DFT results

* CaPbLu7Al7O24 [P1]: PBE0 computed band gap 5.92 eV